Zn$_2$Ti$_2$SnO$_7$ (Cmcm) / r2SCAN (remark: has imaginary modes; without LO-TO splitting) / highest-frequency Γ mode without LO–TO splitting: 809 cm^-1
PtCr2O6 (Pnnm) / r2SCAN+U (remark: without LO-TO splitting) / highest-frequency Γ mode without LO–TO splitting: 670 cm^-1
BaAg$_2$GeSeS$_3$ (P1) / r2SCAN+rVV10 (remark: without LO-TO splitting) / highest-frequency Γ mode without LO–TO splitting: 387 cm^-1
Rb$_2$MnU$_3$O$_{11}$ (R-3c) / r2SCAN+U (remark: without LO-TO splitting) / highest-frequency Γ mode without LO–TO splitting: 813 cm^-1
NaGeNbO$_5$ (P2$_1$/c) / r2SCAN (remark: without LO-TO splitting) / highest-frequency Γ mode without LO–TO splitting: 944 cm^-1
CuAlSe$_2$ (R3m) / r2SCAN (remark: without LO-TO splitting) / highest-frequency Γ mode without LO–TO splitting: 430 cm^-1
BaSn$_2$O$_3$ (Imma) / r2SCAN (remark: has imaginary modes; without LO-TO splitting) / highest-frequency Γ mode without LO–TO splitting: 604 cm^-1
La$_2$MgTe$_4$ (I-42d) / r2SCAN+rVV10 (remark: has imaginary modes; without LO-TO splitting) / highest-frequency Γ mode without LO–TO splitting: 188 cm^-1
La$_2$CoTi$_3$O$_{10}$ (I-4m2) / r2SCAN+U (remark: without LO-TO splitting) / highest-frequency Γ mode without LO–TO splitting: 824 cm^-1
SrSnV$_2$O$_8$ (C2/c) / r2SCAN (remark: without LO-TO splitting) / highest-frequency Γ mode without LO–TO splitting: 981 cm^-1
M-fergusonite LuNbO$_4$ / r2SCAN (remark: without LO-TO splitting) / highest-frequency Γ mode without LO–TO splitting: 812 cm^-1
BiI$_3$ (P-31m) / r2SCAN+rVV10 (remark: without LO-TO splitting) / highest-frequency Γ mode without LO–TO splitting: 139 cm^-1
MgV3O6 (P1) / r2SCAN+U (remark: without LO-TO splitting) / highest-frequency Γ mode without LO–TO splitting: 666 cm^-1
BaGe$_2$F$_6$ (C2/c) / r2SCAN (remark: without LO-TO splitting) / highest-frequency Γ mode without LO–TO splitting: 543 cm^-1
norrishite (K$_{0.5}$Li$_{0.5}$MnSi$_2$O$_6$) / r2SCAN+U (remark: without LO-TO splitting) / highest-frequency Γ mode without LO–TO splitting: 1123 cm^-1
CmHBr2 (P63/mmc) / r2SCAN+rVV10 (remark: without LO-TO splitting) / highest-frequency Γ mode without LO–TO splitting: 1114 cm^-1